DFT results

| formula | symmetry | system | method | remark | result |
|---|---|---|---|---|---|
| the first intermediate in the aqueous cleavage of the Si-N bond of Si(NHSiH3)2F-NHSiH3 (a cluster model of silicon nitride) by H2F3⁻ | - | 3 further explicit waters, etchant at 1 mol/L, associative path; at this point: adduct | B3LYP-D4/C-PCM | - | Si-N distance (bond to the leaving group) 1.736 Å |
| an O vacancy with added 2 H near the interface of amorphous Al2O3 on amorphous InGaZn4O7 | - | 0.2 Å into the amorphous Al2O3 from interface 1 | r2SCAN | one site in one model; a nearby site is lower; a lower state of another sort isn't counted; a lower structure may be missing; its depth differs with its charge; not checked against measurements | binding energy (positive if bound) relative to 2 free H atoms (charge +2 before and after) 5.61 eV; binding energy (positive if bound) relative to 2 free H atoms (Fermi level at mid-gap of amorphous InGaZn4O7) 5.61 eV; binding energy (positive if bound) relative to 2 free H atoms (Fermi level at the CBM of amorphous InGaZn4O7) 5.61 eV |
| the reaction CH2CC* → CHCC* + H* on Cu(111) | - | - | harmonic transition-state theory on RPBE//rev-vdW-DF2 | - | log10 of the forward rate constant in s⁻¹ (200 °C) -1.9; log10 of the forward rate constant in s⁻¹ (300 °C) 0.7; log10 of the forward rate constant in s⁻¹ (400 °C) 2.6; log10 of the backward rate constant in s⁻¹ (300 °C, per site at unit coverages) 7.5 |
| the reactant complex of the gas-phase oxidative addition Ru(C6H6) + NH3 → RuH(C6H6)(NH2) | - | triplet | ωB97M-V//ωB97X-D3(BJ) (ωB97X-V for some structures) | not checked against measurements | enthalpy at 298 K relative to the separated reactants -91.1 kJ/mol |
| pair of neutral Se atoms in vacuum | - | zero of energy at infinitely separated atoms, lowest electronic state obtained | scalar-relativistic CCSD(T) | not checked against measurements | interaction energy (0.7 Å apart) 580.7 eV; interaction energy (0.8 Å apart) 337.4 eV; interaction energy (0.9 Å apart) 207.6 eV; interaction energy (1 Å apart) 132.9 eV; interaction energy (1.1 Å apart) 86.42 eV; interaction energy (1.2 Å apart) 55.92 eV |
| gas-phase reaction AlH3(thf) → AlH3 + THF | - | thf: tetrahydrofuran | a collision-limit estimate on ωB97M(2)//PBE0-D3(BJ) | not checked against measurements | log10 of an upper bound on the high-pressure rate constant in s⁻¹ (200 °C) 5.9; log10 of an upper bound on the high-pressure rate constant in s⁻¹ (300 °C) 7.9; log10 of an upper bound on the high-pressure rate constant in s⁻¹ (400 °C) 9.3 |
| cubic diamond (carbon) | - | Cu at a substitutional site, charge -2, spin 1/2, about Cs symmetry, nucleus: Cu with 6 C at 1.78 to 2.49 Å, part of the defect and with the most spin | DD-PBE0 on HSE06 geometries | not checked against measurements | quadrupole coupling eQVzz/h of ⁶³Cu -138 MHz |
| grain-boundary In in bcc Mo, S3 (112)[1-10] symmetric tilt boundary | - | one impurity atom per 0.73 nm² | PBEsol | the same calculation in r2SCAN missed its lab check | segregation energy from a substitutional site in bulk Mo (negative if bound) (most stable site) -0.20 eV |
| α-cristobalite SiO2(101) slab terminated by 4.9 single Si–OH groups per nm² of surface | - | etch step (*O)GeF3 + HCl(g) → *OH + GeClF3(g) (HCl breaking the last Ge-O back bond; once the site has reacted with 2 HF; Ge in place of the reacting Si atom; the site also has a dative bond to *OH), periodic slab with a lateral area of 1.63 nm² | r2SCAN+rVV10 | - | zero-point correction to the activation barrier (from the adsorbed state) -0.07 eV; zero-point correction to the transition-state energy (relative to the separated reactants) -0.02 eV; zero-point correction to the adsorption energy before reaction 0.05 eV; zero-point correction to the reaction energy (from the separated reactants to the separated products) 0.09 eV |
| wurtzite gallium nitride | #186 | Pt substitutional on Ga, charge 0, spin 3/2, about C3v symmetry, nucleus: Ga with 4 N at 1.93 to 1.95 Å, 3.2 Å from the atom with the most spin, mean of 3 alike | DD-PBE0 on HSE06 geometries | - | net spin on the atom (in its Voronoi cell) 0.007 electrons |
| Ru2Al3 | I4/mmm | randomly placed Al atoms on Ru sites, 3.0 per 100 lattice sites, or 8% of the Ru sites | PBEsol | - | typical distance from Ru to the nearest Ru 3.03 Å; typical distance from Ru to the nearest Al 2.50 Å; typical distance from Al to the nearest Al 2.68 Å |
| monoclinic ordered Sc0.125Al0.875N | #8 | Ta substitutional on Al, ordered alloy, Wyckoff position 2a, coordinated by 4 N at an average distance of 1.91 Å | DD-RSH-CAM | - | emission width at 300 K (hole capture at charge +1) 0.65 eV |
| an O vacancy near the interface of amorphous HfO2 on monolayer WSe2 | - | 4.2 Å into the amorphous HfO2 from interface 2, at a site bonded to 3 Hf | HISS | one site in one model; one charge is only metastable; a nearby site is lower; a lower state of another sort isn't counted; not converged with the cell's size; a lower structure may be missing; the same calculation in HSE06 missed its lab check | transition level above valence band of monolayer WSe2 (+2/0) 1.86 eV |
| C14 Laves phase Cu3Mg2Si | - | - | LAK | not checked against measurements | Fermi surface area summed over both spins 20.9 Å⁻²; mean Fermi velocity 8.80 ×10⁵ m/s; density of states at the Fermi level 0.211 states/(eV atom) |
| tetragonal titanium aluminide | #123 | superlattice intrinsic stacking fault (SISF) on (111), R = 1/6[11-2], in-plane biaxial strain ε = +2% | RPBE on r2SCAN geometries | the same calculation in r2SCAN missed its lab check | fault energy 151 mJ/m² |
| diamond cubic Si | Fd-3m | Al on Si's site next to a vacancy of Si, net spin 0 μB at charge +1 and 1 μB at charge 0 | HISS | such values missed their lab check | relaxation energy (charge +1, from the geometry of charge 0) 0.08 eV; Huang Rhys factor (charge +1, from the geometry of charge 0) 3.8; effective phonon energy (charge +1, along the +1/0 configuration coordinate) 21 meV; relaxation energy (charge 0, from the geometry of charge +1) 0.08 eV; Huang Rhys factor (charge 0, from the geometry of charge +1) 3.9; effective phonon energy (charge 0, along the +1/0 configuration coordinate) 22 meV |